{"formula": "(Y + V)-doped rutile TiO₂ (16-f.u. cell, Ti sites substituted with 1 Y and 1 V)", "case": "most stable arrangement identified, P1 cell fully relaxed at 0 GPa", "xc": "r2SCAN+rVV10", "remark": "not checked against measurements; the rutile cell can't hold a distortion that may lower it", "effective coordination number (ECN) of vanadium": 4.6, "maximum vanadium offset with respect to its site in the ideal structure [Å]": 0.23, "average length of the bonds to yttrium [Å]": 2.189, "shortest Y bond length [Å]": 2.157, "effective coordination number (ECN) of yttrium": 6, "maximum yttrium offset with respect to its site in the ideal structure [Å]": 0.14}